DFT results

Q: What does r2SCAN+rVV10 give for the cesium zinc tin telluride Cs2ZnSnTe4 (No. 70) (temperature: 300)?
A: The c-axis lattice thermal conductivity at 300 K from the Boltzmann transport equation with r2SCAN is 0.25 W/m·K.